GAM gives InGaS<sub>3</sub> (space group P6<sub>1</sub>) (under an applied pressure of 1.5 GPa) a CBM effective mass of 0.27 m₀.

r2SCAN gives BeP2 (space group P21/c) (+1% biaxial strain in the (010) plane) (remark: doubtful) a CBM effective mass of 0.49 m₀.

SCAN+rVV10 gives SnY4S7 (space group P-3m1) a CBM effective mass of 0.46 m₀.

HSE06 predicts that BaSr2MgAs2O (space group I4mm) has a CBM effective mass of 0.16 m₀.

LDA gives La<sub>2</sub>ScInO<sub>6</sub> (space group C2/m) a CBM effective mass of 0.89 m₀.

optB88-vdW predicts that Zn2AlPN4 (space group I-4) has a CBM effective mass of 0.32 m₀.

PBEsol gives beta-TeO<sub>3</sub> (-1.6% axial strain in the [0001] direction) a CBM effective mass of 0.51 m₀.

MS-PBEl predicts that C<sub>2</sub>N<sub>2</sub>O<sub>3</sub> (space group Pnma) has a CBM effective mass of 1.88 m₀.